Simulation summary

With LAK on r2SCAN geometries, we obtain for α-Ga2O3 (R-3c) doped with Ti on 1.56% of the Ga sites (6.5×10²⁰ cm⁻³) (neutral dopants repeated periodically, r2SCAN lattice constants of the undoped host, site symmetry 1, SOC neglected) (remark: not checked against measurements; another form is close in energy, and other methods may prefer it) a centroid of the lowest majority-spin Ti d-derived conduction-band level above the VBM of 4.96 eV, a lower band edge of the lowest majority-channel Ti d resonance in the conduction band with respect to the VBM of 4.91 eV, an upper edge of the lowest majority-spin Ti d band in the conduction band, above the VBM of 5.01 eV, an occupancy of the lowest majority-spin Ti d resonance in the conduction band of 0.0 % and a share on Ti of the lowest majority-spin Ti d level in the conduction band of 86 %.